Bi₄As₂S₃ in P3̄m1 by HSE06 with spin-orbit coupling -> minimum direct gap minus fundamental gap from HSE06 with spin-orbit coupling 0.20 eV, decrease in the HSE06 bandgap on including SOC 0.82 eV